r²SCAN gives tetragonal Aurivillius-phase BaBi4Ti4O15 a barium 5p occupation number per atom of 5.9, a barium 5p band centre (filled states only, valence band top at zero) of -10.06 eV, a bismuth 6s occupation number per atom of 1.8, a bismuth 6s band centre (filled states only, valence band top at zero) of -9.14 eV, a bismuth 6p occupation number per atom of 1.3 and a bismuth 6p band centre (filled states only, valence band top at zero) of -4.15 eV.

r2SCAN+rVV10 predicts that YIn3Te4 [R-3m, No. 166] has a real part of the dielectric function at 633 nm of 14 and an Im(ε) at 633 nm of 7.8.